Simulation summary

Al4Se3S3 in Cm | optB88-vdW | Al₂S₃–Al₂Se₃ mixing energy (Cmc21 endmembers as reference): 14.62 meV per atom